Relaxed structures from a DFT study of Ni on Ga's site at the As core of the Frank partial of vacancy type in GaAs (F-43m)

They can include metastable forms and reference structures, such as a clean host or a free molecule. Learned potentials proposed many of the starting structures, and made any amorphous part.

The defect in the dipole's cell (As308Ga307Ni, net moment 1 μB), relaxed in r2SCAN:
616
Lattice="21.3215 -21.2769 -1.8854 20.0624 21.2769 1.9412 0 0 16.0337" pbc="T T T"
Ga 26.287 -11.042 0.028
As 26.291 -8.584 0.03
Ga 28.54 -7.62 0.005
As 33.071 -7.466 0.028
Ga 7.874 -6.622 0.046
Ga 35.274 -6.269 0.048
As 21.709 -5.308 0.049
As 28.514 -5.21 0.018
Ga 24.01 -4.543 0.036
As 7.935 -4.145 0.035
Ga 30.557 -3.884 0.031
As 35.28 -3.741 0.047
Ga 10.305 -3.579 -0.013
Ga 3.352 -2.956 0.033
As 24.104 -2.11 0.031
Ga 29.545 -1.701 0.038
Ga 26.366 -1.225 0.016
As 3.496 -0.471 0.047
As 37.708 -0.357 0.049
As 19.103 -18.343 0.092
Ga 21.489 -17.579 0.095
As 21.579 -15.116 0.074
Ga 23.937 -14.337 0.062
Ga 16.942 -14.099 0.079
As 23.967 -11.874 0.051
As 16.999 -11.633 0.073
Ga 19.344 -10.945 0.067
Ga 12.428 -10.398 0.08
As 19.378 -8.495 0.064
As 12.446 -7.942 0.095
Ga 21.701 -7.752 0.052
Ga 14.813 -7.382 0.064
As 14.849 -4.949 0.07
Ga 17.195 -4.319 0.066
Ga 37.638 -2.855 0.054
As 17.244 -1.902 0.09
Ga 19.558 -1.169 0.059
Ga 12.768 -0.514 0.134
As 12.687 1.822 1.077
Ga 9.49 7.539 1.776
As 16.049 1.351 1.879
As 7.36 6.181 1.939
As 14.098 7.62 1.91
As 9.54 10.004 1.869
As 16.307 11.011 1.942
Ga 11.687 11.321 1.908
Ga 27.459 -14.292 2.036
As 27.474 -11.791 2.039
Ga 29.692 -10.637 2.008
As 29.764 -8.172 2.026
Ga 25.151 -7.768 2.037
Ga 31.895 -6.793 2.036
As 25.152 -5.317 2.037
Ga 27.411 -4.391 2.022
As 31.891 -4.281 2.035
As 4.507 -3.833 2.035
Ga 6.896 -3.16 2.039
Ga 34.055 -2.94 2.044
As 27.728 -1.959 2.025
Ga 22.994 -1.249 2.039
As 7.173 -0.648 2.034
As 34.064 -0.308 2.039
Ga 4.811 0.319 2.027
Ga 31.872 0.993 2.026
As 22.983 1.178 2.032
Ga 25.29 1.953 2.024
Ga 18.377 2.068 1.971
As 4.968 2.82 2.013
As 32.154 3.477 2.018
Ga 7.376 3.611 2.022
Ga 34.538 4.032 2.023
As 25.298 4.36 2.015
As 18.512 4.499 2.023
Ga 27.643 4.929 2.014
Ga 20.804 5.289 2.009
As 34.648 6.52 2.014
As 27.722 7.363 2.001
As 20.834 7.731 1.984
Ga 30.1 7.867 2.006
Ga 23.15 8.476 1.989
Ga 16.334 8.566 1.951
As 30.122 10.326 2
As 23.186 10.922 1.979
Ga 25.527 11.61 1.987
Ga 18.61 11.857 1.958
As 25.57 14.061 1.979
As 18.636 14.315 1.952
Ga 20.975 15.101 1.965
As 21.044 17.562 1.959
As 22.677 -18.407 2.104
Ga 17.934 -17.49 2.095
As 25.116 -15.147 2.069
As 18.059 -15.011 2.082
Ga 20.42 -14.276 2.08
As 20.477 -11.812 2.07
As 13.544 -11.332 2.074
Ga 22.813 -11.044 2.057
Ga 15.897 -10.712 2.077
As 22.84 -8.586 2.053
As 15.921 -8.261 2.078
As 8.955 -7.564 2.058
Ga 18.268 -7.617 2.069
Ga 11.305 -6.964 2.07
As 18.295 -5.18 2.07
As 11.32 -4.479 2.084
Ga 20.609 -4.45 2.056
Ga 13.725 -4.116 2.074
As 20.688 -2.015 2.053
As 13.701 -1.721 2.095
Ga 16.067 -1.047 2.068
Ga 38.948 0.453 2.052
Ga 14.002 5.217 2.096
As 11.572 4.724 2.556
As 12.729 1.496 3.519
As 10.849 6.87 3.672
Ga 12.903 8.255 3.895
As 12.895 10.692 3.915
Ga 15.131 11.76 3.945
As 15.149 14.24 3.939
As 17.502 17.594 3.947
Ga 26.275 -11.042 4.044
As 26.283 -8.582 4.044
Ga 28.518 -7.589 4.022
As 33.077 -7.478 4.037
As 28.502 -5.19 4.032
Ga 24.014 -4.546 4.044
Ga 30.556 -3.882 4.036
As 35.281 -3.741 4.046
Ga 3.354 -2.958 4.031
As 24.104 -2.112 4.044
Ga 29.543 -1.7 4.007
Ga 19.55 -1.16 4.041
Ga 26.368 -1.232 4.039
As 3.5 -0.474 4.006
Ga 1.16 0.397 3.999
As 30.532 0.499 4.034
Ga 35.356 0.514 4.036
As 26.396 1.149 4.034
As 19.482 1.268 4.019
Ga 21.802 2.017 4.006
Ga 15.063 2.1 3.991
As 35.614 3.047 4.032
Ga 3.747 3.652 3.999
As 28.733 4.119 4.036
As 21.899 4.449 4.021
Ga 31.121 4.481 4.035
Ga 24.209 5.188 4.031
Ga 17.423 5.335 4.031
As 31.208 6.94 4.016
Ga 33.572 7.484 4.02
As 24.264 7.619 3.994
As 17.435 7.769 3.978
Ga 26.604 8.275 3.983
Ga 19.73 8.58 3.99
As 26.638 10.71 3.985
As 19.747 11.029 3.97
Ga 29.011 11.252 4
Ga 22.073 11.795 3.98
As 22.12 14.252 3.971
Ga 24.473 14.971 3.984
Ga 17.466 15.124 3.953
Ga 19.87 18.398 3.958
As 19.967 20.875 3.951
As 19.104 -18.344 4.103
Ga 21.491 -17.582 4.109
As 21.578 -15.118 4.087
Ga 23.934 -14.342 4.077
Ga 16.94 -14.105 4.084
As 23.96 -11.877 4.064
As 16.998 -11.639 4.078
Ga 19.344 -10.947 4.074
Ga 12.433 -10.389 4.063
As 19.379 -8.497 4.071
As 12.446 -7.934 4.051
Ga 21.702 -7.754 4.058
Ga 14.811 -7.367 4.089
Ga 7.856 -6.635 4.063
Ga 35.276 -6.271 4.052
As 21.712 -5.309 4.056
As 14.835 -4.93 4.1
Ga 17.181 -4.308 4.067
As 7.897 -4.162 4.069
Ga 37.637 -2.853 4.061
As 17.235 -1.885 4.054
As 37.707 -0.355 4.054
As 8.537 2.615 4.06
As 15.161 4.494 4.082
Ga 10.265 -3.643 4.192
Ga 12.711 -0.82 4.163
Ga 8.244 0.112 4.161
Ga 10.994 3.113 4.299
As 10.349 -1.226 4.834
Ga 28.609 1.828 4.791
Ga 9.557 7.324 5.791
As 9.598 9.871 5.833
As 7.344 6.147 5.906
As 13.995 7.518 5.936
Ga 11.69 11.299 5.918
As 27.487 -11.805 6.037
Ga 29.716 -10.67 5.957
As 29.775 -8.192 6.002
Ga 25.149 -7.763 6.049
Ga 31.894 -6.79 6.033
As 25.153 -5.313 6.049
Ga 27.413 -4.383 6.041
As 31.89 -4.275 6.041
As 4.468 -3.848 6.045
As 27.749 -1.954 6.038
Ga 22.967 -1.256 6.041
As 34.122 -0.339 6.047
Ga 4.663 0.339 6.037
Ga 31.929 0.871 6.037
As 22.911 1.171 6.012
Ga 25.198 1.912 6.014
As 4.944 2.822 6.006
As 32.15 3.413 6.027
Ga 7.364 3.602 6.031
Ga 34.523 4.022 6.034
As 25.335 4.341 6.016
Ga 27.665 5.06 6.017
Ga 20.803 5.291 6.031
As 34.645 6.512 6.027
As 27.705 7.458 6.007
As 20.855 7.733 5.991
Ga 30.101 7.885 6.013
Ga 16.251 8.51 5.973
Ga 23.166 8.48 5.997
As 30.129 10.339 6.008
As 23.186 10.922 5.986
As 16.283 10.974 5.957
Ga 25.53 11.586 5.996
Ga 18.591 11.84 5.97
As 25.56 14.039 5.992
As 18.627 14.303 5.961
Ga 20.969 15.095 5.971
As 21.043 17.558 5.963
As 22.687 -18.405 6.118
Ga 17.931 -17.489 6.103
As 25.133 -15.148 6.079
As 18.056 -15.008 6.092
Ga 20.416 -14.274 6.088
Ga 27.49 -14.311 6.051
As 20.474 -11.81 6.08
As 13.533 -11.312 6.081
Ga 22.81 -11.042 6.068
Ga 15.895 -10.726 6.082
As 22.84 -8.584 6.063
As 15.922 -8.281 6.081
As 8.971 -7.571 6.065
Ga 18.264 -7.619 6.073
Ga 11.356 -7.09 6.085
As 18.285 -5.182 6.07
As 11.41 -4.663 6.098
Ga 20.6 -4.455 6.057
Ga 13.747 -4.017 6.115
Ga 6.835 -3.166 6.072
Ga 34.07 -2.956 6.051
As 20.656 -2.02 6.053
Ga 16.211 -1.029 6.089
As 6.922 -0.636 6.097
Ga 38.957 0.452 6.06
As 16.066 1.371 6.115
Ga 18.391 2.106 6.056
As 18.505 4.532 6.057
Ga 13.899 5.071 6.074
As 13.864 -1.577 6.167
As 12.096 3.447 6.42
Ga 28.603 1.829 7.262
As 10.385 -1.184 7.358
As 10.701 6.868 7.852
Ga 12.832 8.198 7.933
As 12.876 10.659 7.932
As 15.143 14.24 7.948
Ga 26.287 -11.041 8.046
As 26.292 -8.583 8.048
Ga 28.541 -7.619 8.024
As 33.071 -7.46 8.046
As 28.515 -5.21 8.035
Ga 24.008 -4.542 8.05
Ga 30.558 -3.884 8.046
Ga 10.279 -3.613 8
As 24.101 -2.108 8.042
Ga 26.365 -1.225 8.028
Ga 8.334 0.211 7.975
Ga 1.158 0.398 8.039
As 30.524 0.502 8.034
As 26.384 1.155 8.01
As 19.573 1.258 8.028
Ga 21.868 2.016 8.038
As 35.613 3.045 8.038
Ga 3.764 3.653 8.012
As 28.73 4.123 8.006
As 21.923 4.45 8.027
Ga 31.119 4.481 8.014
Ga 24.225 5.191 8.006
As 31.206 6.941 8.017
Ga 33.567 7.498 8.025
As 24.268 7.622 8.007
As 17.448 7.778 7.975
Ga 26.607 8.274 8.029
Ga 19.742 8.583 7.985
As 26.637 10.707 8.011
As 19.749 11.03 7.976
Ga 29.008 11.25 8.011
Ga 15.112 11.753 7.952
Ga 22.073 11.792 7.987
As 22.11 14.247 7.98
Ga 24.459 14.959 7.989
Ga 17.463 15.125 7.961
As 17.504 17.598 7.954
Ga 19.878 18.402 7.965
As 19.992 20.88 7.959
As 19.102 -18.343 8.109
Ga 21.488 -17.579 8.114
As 21.579 -15.115 8.092
Ga 23.937 -14.337 8.08
Ga 16.942 -14.098 8.096
As 23.967 -11.874 8.068
As 16.998 -11.631 8.091
Ga 19.343 -10.942 8.083
Ga 12.427 -10.399 8.099
As 19.375 -8.49 8.079
As 12.444 -7.943 8.115
Ga 21.699 -7.751 8.066
Ga 14.814 -7.388 8.084
Ga 7.864 -6.637 8.064
Ga 35.275 -6.266 8.065
As 21.707 -5.306 8.061
As 14.85 -4.958 8.091
Ga 17.195 -4.324 8.085
As 7.916 -4.167 8.056
As 35.28 -3.739 8.064
Ga 3.353 -2.955 8.051
Ga 37.638 -2.854 8.071
As 17.251 -1.907 8.107
Ga 29.544 -1.701 8.054
Ga 19.565 -1.171 8.076
Ga 12.71 -0.597 8.13
As 3.496 -0.47 8.066
As 37.708 -0.356 8.066
Ga 35.357 0.512 8.06
As 8.583 2.825 8.054
As 15.116 4.52 8.114
Ga 17.392 5.348 8.069
Ga 14.964 2.118 8.222
Ga 10.722 4.371 8.19
As 12.613 1.736 8.89
Ga 9.468 7.571 9.81
As 14.095 7.651 9.936
As 9.532 10.028 9.894
Ga 11.687 11.329 9.927
Ga 29.688 -10.63 10.037
As 29.762 -8.166 10.049
Ga 27.41 -4.389 10.037
As 27.726 -1.956 10.039
Ga 4.814 0.32 10.046
Ga 31.869 0.994 10.042
As 22.998 1.179 10.041
Ga 25.302 1.954 10.035
As 4.968 2.821 10.033
As 32.152 3.478 10.035
Ga 7.376 3.609 10.043
Ga 34.537 4.033 10.04
As 25.3 4.361 10.031
As 18.544 4.525 10.048
Ga 27.644 4.929 10.031
Ga 20.83 5.304 10.031
As 7.357 6.185 9.959
As 34.647 6.521 10.031
As 27.723 7.363 10.019
As 20.847 7.743 10.002
Ga 30.1 7.867 10.024
Ga 23.16 8.482 10.008
Ga 16.34 8.582 9.973
As 30.122 10.325 10.017
As 23.188 10.925 9.996
As 16.308 11.024 9.962
Ga 25.527 11.607 10.004
Ga 18.613 11.865 9.977
As 25.562 14.055 9.996
As 18.637 14.321 9.969
Ga 20.977 15.105 9.982
As 21.044 17.565 9.977
As 22.678 -18.406 10.122
Ga 17.933 -17.49 10.112
As 25.116 -15.147 10.087
As 18.058 -15.01 10.099
Ga 20.419 -14.274 10.096
Ga 27.458 -14.291 10.056
As 20.476 -11.81 10.085
As 27.473 -11.789 10.058
As 13.545 -11.33 10.092
Ga 22.813 -11.043 10.073
Ga 15.897 -10.71 10.096
As 22.84 -8.585 10.068
As 15.921 -8.259 10.1
Ga 25.15 -7.766 10.054
As 8.96 -7.56 10.076
Ga 18.268 -7.614 10.088
Ga 11.309 -6.954 10.09
Ga 31.894 -6.79 10.055
As 25.15 -5.315 10.052
As 18.295 -5.176 10.093
As 11.326 -4.468 10.102
Ga 20.611 -4.453 10.071
As 31.89 -4.279 10.053
Ga 13.736 -4.108 10.096
As 4.507 -3.832 10.053
Ga 6.896 -3.161 10.057
Ga 34.055 -2.938 10.061
As 20.696 -2.018 10.067
As 13.718 -1.715 10.112
Ga 23.001 -1.248 10.054
Ga 16.096 -1.07 10.102
As 7.176 -0.648 10.052
As 34.062 -0.307 10.055
Ga 38.948 0.454 10.069
As 16.268 1.32 10.1
Ga 18.533 2.095 10.053
Ga 13.997 5.258 10.141
As 11.573 4.744 10.576
As 12.787 1.51 11.405
As 10.847 6.883 11.684
Ga 12.898 8.273 11.917
As 12.892 10.706 11.939
Ga 28.515 -7.585 12.043
Ga 3.354 -2.958 12.05
Ga 29.543 -1.698 12.025
As 3.503 -0.474 12.024
Ga 1.162 0.397 12.017
Ga 21.875 2.02 12.046
As 35.613 3.048 12.048
Ga 3.748 3.652 12.018
As 21.916 4.454 12.045
As 31.208 6.941 12.034
Ga 33.572 7.486 12.038
As 24.271 7.625 12.013
As 17.444 7.781 11.995
Ga 26.61 8.28 12.002
Ga 19.738 8.588 12.007
As 26.642 10.714 12.003
As 19.75 11.036 11.988
Ga 29.015 11.256 12.019
Ga 15.132 11.766 11.965
Ga 22.076 11.799 11.997
As 15.149 14.245 11.958
As 22.121 14.255 11.989
Ga 24.474 14.972 12.002
Ga 17.466 15.126 11.972
As 17.502 17.596 11.965
Ga 19.871 18.398 11.976
As 19.967 20.876 11.969
As 19.103 -18.344 12.119
Ga 21.49 -17.582 12.126
As 21.577 -15.118 12.103
Ga 23.933 -14.341 12.094
Ga 16.941 -14.104 12.102
As 23.959 -11.876 12.08
As 16.999 -11.638 12.096
Ga 26.273 -11.04 12.062
Ga 19.345 -10.947 12.091
Ga 12.436 -10.382 12.082
As 26.282 -8.58 12.061
As 19.38 -8.497 12.088
As 12.449 -7.924 12.071
Ga 21.703 -7.754 12.075
As 33.076 -7.476 12.057
Ga 14.814 -7.356 12.111
Ga 7.862 -6.626 12.08
Ga 35.275 -6.27 12.072
As 21.713 -5.309 12.074
As 28.499 -5.186 12.05
As 14.841 -4.916 12.126
Ga 24.015 -4.545 12.061
Ga 17.192 -4.305 12.1
As 7.908 -4.151 12.087
Ga 30.554 -3.881 12.053
As 35.28 -3.741 12.064
Ga 37.637 -2.853 12.079
As 24.107 -2.111 12.062
As 17.252 -1.884 12.096
Ga 19.57 -1.166 12.061
Ga 26.37 -1.229 12.057
As 37.706 -0.355 12.071
As 30.532 0.5 12.052
Ga 35.355 0.514 12.052
As 26.398 1.152 12.053
As 19.585 1.261 12.071
Ga 15.094 2.114 12.068
As 8.566 2.618 12.07
As 28.734 4.12 12.055
As 15.185 4.509 12.094
Ga 31.121 4.482 12.052
Ga 24.221 5.195 12.052
Ga 17.443 5.348 12.053
Ga 10.276 -3.621 12.213
Ga 12.722 -0.766 12.168
Ga 8.252 0.122 12.177
Ga 11.053 3.068 12.282
Ga 28.611 1.829 12.812
As 10.367 -1.196 12.857
Ga 9.567 7.312 13.817
As 7.348 6.146 13.922
As 9.601 9.863 13.854
Ga 11.686 11.301 13.942
Ga 29.718 -10.675 13.976
As 29.774 -8.196 14.019
Ga 25.22 1.913 14.048
Ga 18.42 2.107 14.049
As 4.955 2.822 14.021
As 32.15 3.413 14.044
Ga 7.381 3.601 14.038
As 25.341 4.343 14.038
Ga 27.67 5.064 14.037
As 34.646 6.512 14.044
As 14 7.526 13.952
As 27.709 7.462 14.027
As 20.858 7.736 14.008
Ga 30.105 7.889 14.032
Ga 16.254 8.511 13.991
Ga 23.169 8.485 14.016
As 30.132 10.343 14.026
As 23.189 10.926 14.004
As 16.285 10.974 13.975
Ga 25.533 11.591 14.013
Ga 18.592 11.839 13.989
As 25.565 14.045 14.009
As 18.628 14.303 13.979
Ga 20.969 15.095 13.99
As 21.043 17.558 13.981
As 22.689 -18.405 14.133
Ga 17.931 -17.489 14.12
As 25.134 -15.148 14.094
As 18.056 -15.009 14.109
Ga 20.416 -14.275 14.105
Ga 27.492 -14.313 14.067
As 20.474 -11.811 14.096
As 27.487 -11.806 14.053
As 13.535 -11.311 14.097
Ga 22.809 -11.041 14.085
Ga 15.896 -10.724 14.1
As 22.839 -8.583 14.08
As 15.924 -8.279 14.099
Ga 25.148 -7.762 14.067
As 8.978 -7.561 14.081
Ga 18.268 -7.622 14.093
Ga 11.362 -7.072 14.103
Ga 31.892 -6.789 14.052
As 25.153 -5.312 14.066
As 18.292 -5.188 14.094
As 11.422 -4.639 14.118
Ga 20.606 -4.457 14.078
Ga 27.411 -4.38 14.059
As 31.889 -4.274 14.058
Ga 13.756 -3.976 14.135
As 4.47 -3.849 14.063
Ga 6.837 -3.161 14.086
Ga 34.069 -2.956 14.069
As 20.664 -2.025 14.077
As 27.749 -1.951 14.058
Ga 22.974 -1.258 14.064
Ga 16.231 -0.962 14.121
As 6.93 -0.633 14.111
As 34.124 -0.339 14.064
Ga 4.668 0.34 14.055
Ga 38.956 0.452 14.077
Ga 31.932 0.872 14.054
As 22.941 1.169 14.057
Ga 34.523 4.023 14.051
As 18.514 4.533 14.076
Ga 13.937 5.083 14.092
Ga 20.809 5.297 14.05
As 13.881 -1.522 14.181
As 16.092 1.449 14.213
As 12.184 3.4 14.4
Ga 28.61 1.83 15.286
As 10.425 -1.125 15.389
As 10.728 6.802 15.857
As 12.875 10.648 15.95
Ga 8.334 0.217 15.994
As 26.396 1.155 16.043
As 19.562 1.259 16.044
Ga 3.768 3.653 16.025
As 28.733 4.125 16.024
As 21.92 4.449 16.047
Ga 31.122 4.482 16.033
Ga 24.223 5.192 16.025
As 31.208 6.942 16.034
Ga 33.568 7.499 16.042
As 24.269 7.623 16.025
As 17.421 7.727 15.988
Ga 12.831 8.182 15.95
Ga 26.608 8.278 16.047
Ga 19.719 8.554 16.001
As 26.64 10.713 16.028
As 19.739 11.01 15.993
Ga 29.012 11.257 16.029
Ga 15.11 11.747 15.97
Ga 22.065 11.782 16.005
As 15.142 14.235 15.965
As 22.108 14.24 15.997
Ga 24.458 14.958 16.006
Ga 17.462 15.123 15.978
As 17.503 17.596 15.971
Ga 19.877 18.401 15.983
As 19.992 20.879 15.976
Ga 1.158 0.398 16.054
As 30.53 0.5 16.052
Ga 35.357 0.512 16.077
Ni 14.748 2.021 16.063
Ga 21.858 2.015 16.064
As 8.589 2.816 16.069
As 35.614 3.044 16.055
As 15.059 4.348 16.122
Ga 17.327 5.276 16.081
Ga 10.773 4.269 16.202
